Q: What does ωB97M-V/SMD//B3LYP-D4 give for the O-O-bond-conserving cleavage of the Si-N bond of Si(NH$_{2}$)F$_{2}$-N(SiH$_{3}$)$_{2}$ by anionic HO$_{2}$⁻ in water (cluster model of silicon nitride) (3 additional explicit H₂O, etchant at 1 mol L⁻¹, alternative pathway (associative) rather than the lowest found) (remark: this method missed its lab check; rough, as a constrained structure stands in for a saddle; ωB97M-V's Si-N barriers are far below those from measured etch rates)?
A: The ΔG‡ at 25 °C (maximum rise in G from the reactants or any prior minimum) is 52.4 kJ mol⁻¹.

Task: estimate the RPBE ΔSCF on r2SCAN+rVV10 geometries result for an N atom (in C2H6N; bonded to 2 C, and to 2 Ti of the surface) of reacted SiMe2(NMe2)2 (split into C4H10NSi (on Ti), 2 × H (on Ti) and C2H6N (on Ti)) on adsorbate-free Ti (0001) facet (areal coverage of 0.84 per square nanometer) (remark: not checked against measurements; other products may be lower).
Answer: E$_{B}$(N 1s) + Φ(adsorbate-free surface) − E$_{B}$(N 1s, N bonded to 2 C and Si in SiMe2(NMe2)2 gas) -0.72 eV

Q: What does ωB97X-D3(BJ) give for gaseous NbCl4(OiPr) (name: tetrachloro(isopropoxo)niobium)?
A: The widest Cl–Nb–O angle is 171 degrees.

Task: estimate the r²SCAN result for cleavage along the (10-10) plane of GaP [P6$_{3}$mc] (hexagonal wurtzite, split between atomic layers originally 2.22 Å apart, Ga and P in both surface layers).
Answer: rigid decohesion energy at an opening of 1.05 Å 1.580 J m-2, rigid decohesion energy at an opening of 1.4 Å 1.975 J m-2, rigid decohesion energy at an opening of 1.9 Å 2.284 J m-2, rigid decohesion energy at an opening of 2.6 Å 2.444 J m-2, rigid decohesion energy at an opening of 3.6 Å 2.509 J m-2 and unrelaxed cleavage energy at full separation 2.535 J m-2

Q: What does harmonic transition-state theory on rev-vdW-DF2 give for the formation of CH$_{3}$O* and H* from CH$_{3}$OH* on the Ir(111) slab with Cp preadsorbed at a surface density of 1.9 nm⁻² (in-plane cell area 1.61 nm²) (remark: this method missed its lab check on clean surfaces' barriers; the layer has a lower arrangement that the search missed)?
A: The log10(k$_{1}$/s⁻¹), forward step, T = 200 °C is 6.6, the log10(k$_{1}$/s⁻¹), forward step, T = 300 °C is 7.4, the log10(k$_{1}$/s⁻¹), forward step, T = 400 °C is 8.0 and the log10 of the backward rate constant in site⁻¹ s⁻¹ at 300 °C and unit coverages is 7.5.

Task: estimate the DD-PBE0 on HSE06 geometries result for the Y–Ge complex (Y$_{\mathrm{Zr}}$–Ge$_{\mathrm{Zr}}$) in baddeleyite (ZrO$_{2}$) (charge 0, spin 1/2, about C1 symmetry, nucleus: Y with 7 O at 2.16 to 2.59 Å, part of the defect, 4.55 Å from the atom with the most spin) (remark: a lower, rearranged state exists; the isotropic part lacks core polarization).
Answer: isotropic part of the ⁸⁹Y hyperfine tensor -5.67 MHz and ⁸⁹Y uniaxial hyperfine constant (A∥ − a$_{iso}$)/2 -1.40 MHz

Q: What does r²SCAN give for the 10 O atoms (those within 4 Å of the defect) at an O vacancy holding one H (charge +1; as H on metal; the missing O was bonded to 3 Ga; nearest metals Ga at 1.8 Å, Ga at 1.9 Å, Ga at 2.5 Å, Zn at 3.4 Å and Zn at 3.6 Å) in a-GaZnO (Ga:Zn = 1:2) (remark: not checked against measurements; a learned potential made the glass; includes a lasting rearrangement of the glass; without the cell's charged background, about 0.2 eV higher per unit of positive charge)?
A: The mean initial-state chemical shift in O 1s binding energy with respect to the same sites in the defect-free host is 0.03 eV.

Q: What does rev-vdW-DF2 give for the band of the rock of CH3 bonded to N (mixed with the antisymmetric N-C stretch of CH3 bonded to N; the 3rd highest in wavenumber of 3 such; 4 modes per cell) at the reacting site after the step N-H* + HfCp(NMe2)3 → N-Hf(C5H5)(NMe2)2* + HNMe2 on β-Si$_{3}$N$_{4}$(0001) with 6.0 NH$_{2}$/nm² and 6.0 NH/nm² (in-plane cell area of 1.5 nm²) (remark: not checked against measurements; the product may have lower forms)?
A: The IR intensity per cell with the field normal to the surface is 1.4 km/mol.

Task: estimate the LAK on r2SCAN geometries result for a Ga atom (bonded to 4 O and 1 H; to 4 O without the defect; 1.77 Å from the defect) at interstitial H (charge -1; as H on metal; nearest metals Ga at 1.6 Å, Ga at 1.8 Å, Ga at 2.8 Å, In at 3.0 Å and Ga at 3.2 Å) in amorphous In-Ga-Zn-O (In:Ga:Zn = 1:2:1) (remark: such values missed their lab check; a learned potential made the glass; usually not the lowest form at this charge).
Answer: ⁷¹Ga QCC (C_Q) -17.8 MHz

Q: What does r2SCAN on PBEsol geometries give for randomly placed Br atoms on Mo sites in Mo [Im-3m] (3.0 per 100 lattice sites)?
A: The electronic density of states at the Fermi energy, N(E$_{F}$) is 0.56 states/(eV atom).

Q: What does ωB97M-V/SMD//B3LYP-D4 give for the second transition state in the aqueous oxidation of the Si-Si bond of SiH(OH)-SiH2 in the ring SiH(OH)(SiH2)5 (a cluster model of amorphous silicon) by HO2⁻ (3 further explicit waters, etchant at 1 mol/L, multistep oxidation; at this point: Si-O forms, Si-Si breaks, O-O breaks and H transfer)?
A: The Si(central)–Si(leaving) Wiberg index is 0.62, the q$_{IAO}$(central Si) is 0.94 e and the IAO-derived partial atomic charge on the Si being displaced is 0.09 e.

Q: What does r2SCAN+rVV10 give for a neutral Sn atom on In's site in clean InN(0001)-2×2 with In adatoms (1.30 nm² cell) (remark: the polar slab has an unscreened field)?
A: The mean length of the Sn atom's bonds to the host (in an adatom's place) is 2.82 Å, the mean length of the Sn atom's bonds to the host (in the top atomic layer (a site that bears an adatom)) is 2.35 Å, the average Sn–host bond length for Sn in the third atomic layer is 2.08 Å and the mean length of the Sn atom's bonds to the host in the fifth atomic layer is 2.08 Å.

Q: What does r2SCAN + T-matrix and Boltzmann transport give for Al-site Cr in zinc-blende AlP (1 × 10^20 defects per cm^3, each with charge +1 and 2 unpaired electrons, no phonon scattering by free carriers) (remark: this method missed its lab check on dopants that give free carriers; the defect's scattering is probably a little low; leaves out scattering by the defect's spin or reorientation)?
A: The average rate of phonon scattering by defects at 1 THz is 0.079 ns⁻¹, the average rate of phonon scattering by defects at 1.5 THz is 0.43 ns⁻¹, the average rate of phonon scattering by defects at 2 THz is 1.5 ns⁻¹, the average rate of phonon scattering by defects at 3 THz is 18 ns⁻¹, the average rate of phonon scattering by defects at 4 THz is 69 ns⁻¹ and the average rate of phonon scattering by defects at 6 THz is 61 ns⁻¹.

Q: What does binary-encounter-Bethe (BEB) theory on G0W0 levels//ωB97X-D3(BJ) give for gaseous La(OEt)3 (name: triethoxolanthanum) (remark: not checked against measurements)?
A: The total ionisation cross section σ$_{ion}$ for 10 eV electrons is 0.356 Å², the total ionisation cross section σ$_{ion}$ for 12 eV electrons is 1.70 Å², the total ionisation cross section σ$_{ion}$ for 15 eV electrons is 4.77 Å², the total ionisation cross section σ$_{ion}$ for 20 eV electrons is 11.2 Å², the total ionisation cross section σ$_{ion}$ for 30 eV electrons is 20.4 Å² and the total ionisation cross section σ$_{ion}$ for 50 eV electrons is 28.3 Å².

Task: estimate the harmonic transition-state theory on RPBE//rev-vdW-DF2 result for surface reaction Si$_{3}$H$_{8}$* → SiH$_{3}$SiH$_{2}$* + SiH$_{3}$* over Si-terminated tetragonal MoSi$_{2}$(112) pre-covered by 9.7 adsorbed CO per square nanometre (in-plane cell area 1.24 nm²) (remark: the layer has a lower arrangement that the search missed; the surface itself rearranges; counts from the reactant's rearranged layer; may include a further rebuilding of the surface; only an estimate, as no saddle converged).
Answer: log₁₀ of the reaction probability per gas-surface collision at 300 °C, without blocking by the layer -33.1

Task: estimate the r2SCAN+rVV10 result for Mn-doped Ta(110) with 0.25 ML Mn substituted in the surface layer (remark: the clean slab's structure differs between functionals; the added element's arrangement is assumed).
Answer: WF 4.64 eV

Task: estimate the r2SCAN+rVV10 result for an unsaturated bond on a Si atom bonded to three N atoms, close to the interface of Si$_{3}$N$_{4}$ on the polar faces of Al$_{0.25}$Ga$_{0.75}$N (5.1 Å into the amorphous Si3N4 from interface 2, the N face, (000-1), of Al0.25Ga0.75N against Si3N4, total charge 0, reaction: among the atoms of Si-H + NH3, a step that breaks Si-H, Si-H and N-H and forms Si-H, Si-H and H-N) (remark: one path at one site in one model; a more direct path may be much lower; not checked against measurements).
Answer: activation energy of the forward reaction 1.86 eV and energy of the transition state relative to the final state 1.86 eV

Task: estimate the ωB97M-V/SMD//B3LYP-D4 result for the aqueous-phase oxidation of the silicon–germanium bond in SiH(GeH$_{3}$)$_{2}$-GeH$_{3}$ (a model cluster for SiGe) using H$_{2}$O$_{2}$ as the oxidant along with NH$_{3}$ (nonconcerted oxidation, 3 additional explicit H₂O, 1 M preformed etchant complex) (remark: this method missed its lab check).
Answer: free energy of the pre-reaction complex with respect to the isolated reactants at 25 °C 27.4 kJ mol⁻¹, first transition-state free energy referenced to the reactants at infinite separation (silicon–oxygen bond formation, 25 °C) 63.4 kJ mol⁻¹, ΔG(INT) vs. separated reactants (adduct, 25 °C) 54.5 kJ mol⁻¹, ΔG‡ of TS2 measured from the separated reactants at 25 °C (Ge–O formation with Si–Ge and O–O scission) 83.8 kJ mol⁻¹ and Gibbs free energy of the product complex relative to the separated reactants at 25 °C -379.0 kJ mol⁻¹

Task: estimate the r2SCAN on r2SCAN+rVV10 geometries result for the reaction Hf-O + H2S → Hf-SH + H-O of one molecule with one Hf-O bond in glassy HfO$_{2}$ (one bond chosen as representative, 2.48 Å long, coordination 7 O at the attacked Hf and 3 Hf at the leaving O, angles to the bond at that O 96° and 138°) (remark: the same calculation in r2SCAN+rVV10 missed its lab check on reaction energies; a learned potential made the glass; other bonds change too; the search is unsure in glasses with a metal; the molecule falls apart with no barrier; the attacked bond doesn't fully break; includes a lasting rearrangement of the glass).
Answer: reaction energy ΔE referenced to the isolated molecule and the bare glass, negative if favorable 2.67 eV

Q: What does HSE06 on r2SCAN+rVV10 geometries give for Zn-Hf co-doped h-BN-like GaN (16.7% Zn, 16.7% Hf of cation sites), constrained to be planar (epitaxially strained to the (0001) plane of the wurtzite phase at -2% biaxial strain, single Ga$_{32}$Zn$_{8}$Hf$_{8}$N$_{48}$ SQS) (remark: not checked against measurements)?
A: The total energy difference with respect to the wurtzite-phase film is 475.8 meV per formula unit.

Task: estimate the ωB97M-V/SMD//B3LYP-D4 result for aqueous-phase Ge–H bond breaking by F⁻ attack on a GeH(GeH$_{3}$)F–H cluster representing germanium (3 extra explicit H2O, [etchant] = 1 M, direct, adduct-free alternative to the lowest pathway found) (remark: this method missed its lab check; ωB97M-V's barriers for Ge and SiGe are far above those from measured etch rates).
Answer: ΔG‡ at 25 °C (maximum rise in G from the reactants or any prior minimum) 166.9 kJ mol⁻¹

Q: What does optB88-vdW//rev-vdW-DF2 give for the reaction SiCl3OCH(CH3)2* → CH3CH(CH3)O* + SiCl3* on Si/Ti-terminated C54-TiSi2(131) (axes a < b < c) (remark: the same calculation in rev-vdW-DF2 missed its lab check; the path may rise further; a lower path, on which other bonds change too, may exist; only an estimate, as no saddle converged; further bonds break past the saddle)?
A: The forward activation barrier from the adsorbed reactant is 0.90 eV and the apparent activation barrier, referenced to the gas-phase reactant is -0.44 eV.

Q: What does r²SCAN give for the Li–Ga complex (Li$_{\mathrm{i}}$–Ga$_{\mathrm{As}}$) in zinc-blende GaAs [F-43m] (q = -1) (remark: such values missed their lab check; one k-point can split like atoms by about 0.3 eV)?
A: The initial-state chemical shift of the As 3d binding energy with respect to the defect-free host, averaged over 3 atoms located 3.2 Å from the center of the defect is -0.20 eV, the As 3d initial-state CLS (binding-energy scale, perfect-crystal reference) of one atom at a distance of 4.2 Å from the defect centre is -0.31 eV and the initial-state chemical shift of the As 3d binding energy with respect to the defect-free host, averaged over 3 atoms located 5.0 Å from the center of the defect is -0.34 eV.

Q: What does HSE06 on r2SCAN+rVV10 geometries give for antipolar orthorhombic (Pbca) HfO2 with La on 12.5% of the cation sites and compensating vacancies on 3.12% of the O sites (clamped to the polar phase's (001) plane at -2% biaxial strain, in its own lowest orientation, one quasi-random Hf28La4O62 cell) (remark: not checked against measurements; the polar phase is strongly distorted)?
A: The highest occupied level relative to that of the polar Pca2_1 film, aligned at the anions is -0.19 eV and the ΔE$_{CBM}$ vs polar Pca21 film (anion alignment) is -0.27 eV.